First-principles data

- Pt6TeSe5 [No. 155]: mBEEF density of states within about 0.4 eV of the Fermi energy 0.523 states/eV per atom
- Rh5Nb [No. 65], (100) surface, film thickness 7.7 Å: PBEsol vacuum work function 4.9 eV
- Pu2O3 [P-3m1], (10-11) surface, 8.5 Å film: vdW-DF2 (remark: doubtful: it includes the strain energy of another functional's geometry) surface energy 0.9 J/m²
- 2H-NbS2 [No. 194], Se dopant on a Nb site, 1 of 8 replaced: rVV10 (remark: doubtful: the cells may differ in a second way, such as a distortion that only some of them made, so their differences needn't come from the stated change) density of states within about 0.4 eV of the Fermi energy 0.577 states/eV per atom
- Al3CuNi2Y3 [No. 189], (10-10) surface, film thickness 6.0 Å: vdW-DF3-opt2 vacuum work function 3.2 eV
- TaMnRh6 [P4/mmm]: PBEsol atomic volume 14 Å3/atom
- TbBa2SbO6 [No. 225], (110) surface, film thickness 8.9 Å: PBEsol surface energy 1.4 J/m²
- Bi2La3S [No. 164]: r2SCAN+SOC density of states within about 0.4 eV of the Fermi energy 0.375 states/eV per atom
- full-Heusler AuBa2Sb, (110) surface, film thickness 11.5 Å: SevenNet-0 (machine-learned potential) surface energy 0.3 J/m²
- NbZr3C2N2 [No. 187]: r2SCAN cell parameter a 3.193 Å, lattice constant c 10.94 Å
- Hf2B3 [No. 63], Al dopant on a B site (site 3 of 3), 1 of 30 replaced: r2SCAN cell parameter a 3.499 Å, lattice parameter b 20.25 Å, lattice constant c 3.192 Å, average distance from the dopant site to its 2 nearest neighbors 2.097 Å, change in average atomic volume 2.058 %
- ScGe2TaO8 [No. 82], W dopant on a Ta site, 1 of 4 replaced: r2SCAN+rVV10 total spin moment per cell 1 μ_B, largest local magnetic moment (spin contribution) 0.590 μ_B